DFT results

ordered Mg0.25Cd0.5Hg0.25Se [I-42m, tetragonal] by LDA → me* 0.07 mₑ
K2Al2As2O [P-1] by HSE06 (remark: doubtful) → me* 0.32 mₑ
AgBC4PN3 [R3m, rhombohedral] by MVS (remark: doubtful) → me* 3.51 mₑ
NaCuZnSnS4 [I-4, tetragonal] by LDA → me* 0.14 mₑ
Sn4RuP4 [P1, triclinic] by r2SCAN → me* 0.25 mₑ
CaAg2GeS4 [I222, orthorhombic] by r²SCAN+D3(BJ) → me* 0.26 mₑ
MoTe2 [P-6m2] by LDA → me* 0.55 mₑ
YZnAsO [R-3m, rhombohedral] by r2SCAN (remark: doubtful) → me* 0.36 mₑ